Calculated properties

tetragonal Ru2Al3 (I4/mmm, No. 139), randomly placed interstitial O atoms, 12.0 defects per 100 lattice sites / DFT-PBEsol (remark: a cell changed shape, which a film might not allow) / g(EF), electronic density of states per atom at the Fermi level: 0.31 states/(eV atom)
Ge-substituted InAs (F-43m, In-site dopant fraction 6.25%, dopant concentration 1.1×10²¹ cm⁻³), periodically repeated neutral impurity, at the pure host's r2SCAN+rVV10 lattice constants, SOC not included / LAK on r2SCAN geometries (remark: not checked against measurements) / free-electron-to-donor ratio n/ND: 1
gaseous IrS, name: iridium monosulfide / binary-encounter-Bethe (BEB) theory on Hartree-Fock orbitals with an ωB97M-V threshold (remark: not checked against measurements; Hartree-Fock's electronic state may differ from DFT's) / ionization rate constant Kiz for Maxwellian electrons at Te = 2 eV: 5e-16 m³/s / ionization rate constant Kiz for Maxwellian electrons at Te = 3 eV: 3.4e-15 m³/s / ionization rate constant Kiz for Maxwellian electrons at Te = 5 eV: 1.9e-14 m³/s / ionization rate constant Kiz for Maxwellian electrons at Te = 10 eV: 8.2e-14 m³/s
Hf (P63/mmc), dissolved Cu / PBEsol on r2SCAN geometries (remark: the same calculation in r2SCAN missed its lab check on differences between solutes) / equilibrium activation enthalpy of vacancy-assisted diffusion, with its most stable site as the zero of energy: 3.08 eV
cubic Mo (Im-3m, No. 229), under uniaxial strain perpendicular to (110), in-plane lattice parameters fixed / DFT-r2SCAN / bond length d of the most stretched Mo–Mo pair at a tensile strain of 15%: 3.008 angstrom / bond length d of the most stretched Mo–Mo pair at a tensile strain of 18%: 3.065 angstrom
N2O adsorbed on the clean m-HfO2(-111) surface, molecular adsorbate, areal density 0.76 nm⁻² / r2SCAN+rVV10 / min. d(O–Hf), adsorbate O to surface Hf: 2.49 angstrom / largest-magnitude change in N-O bond length on adsorption (signed): 0.013 angstrom / largest Δd(N-N) on adsorption: -0.009 angstrom
clean Cu(100), surface Cu atom (bonded to 8 Cu, and to O of the adsorbate; 0.1 Å above the adsorbate-free surface's top heavy atom; one of 3 alike) beside reacted MoO2Cl2 (split into ClMoO2 (on Cu) and Cl (on Cu)), adsorbate coverage of 0.99 per nm² / r2SCAN+rVV10 (remark: other products may be lower) / smallest bonded Cu–Cu distance: 2.47 angstrom / longest Cu–Cu bond: 2.59 angstrom / Cu(surface)-O(adsorbate) bond distance: 2.06 angstrom
orthorhombic TiSi2 (Cmcm, No. 63), jump of one host Si atom into a neighboring Si vacancy, 3.13 Å hop, Δr = (0.5, -0.19, 0) in fractional coordinates, Si 4c site (NN Si, 2.38 Å) → Si 4c site (NN Si, 2.51 Å) / RPBE (remark: not checked against measurements) / activation barrier for the jump: 1.36 eV / energy barrier for the reverse jump: 1.62 eV
the reaction CH3CH2CH2CH3* → CH3CH2CH2CH2* + H* on Mo/Si-terminated tetragonal MoSi2(110) / r2SCAN+rVV10//rev-vdW-DF2 (remark: not checked against measurements) / ΔEr (each adsorbed species calculated separately): 0.38 eV
W(100) substrate with a pseudomorphic Pd coating / r2SCAN+rVV10 (remark: this method missed its lab check on wetting; the slab's magnetism may be an artefact; this method wrongly makes the bulk metal magnetic) / layer 1 addition energy per atom, relative to the equilibrium bulk metal (negative: wets): -1.17 eV / ΔE per atom for adding monolayer 2 from unstrained bulk metal: -0.32 eV / ΔE per atom for adding monolayer 3 from unstrained bulk metal: 0.25 eV / Δγ for the first monolayer, bulk-metal reference: -1.87 J/m²
N(CH3)3 adsorbed on Al/Ni-terminated NiAl(110) / detailed balance with unit sticking on rev-vdW-DF2 (remark: this method missed its lab check on binding energies) / log₁₀ of the desorption rate coefficient in s⁻¹ at 200 °C: 7.0 / log₁₀ of the desorption rate coefficient in s⁻¹ at 300 °C: 8.6 / log₁₀ of the desorption rate coefficient in s⁻¹ at 400 °C: 9.8
splitting of a free, rearranged BH(AsH3)⁺ ion into neutral B(AsH3) and a singly charged hydrogen cation / ωB97M-V//ωB97X-D3(BJ) (remark: not checked against measurements) / E_diss at 0 K: 10.89 eV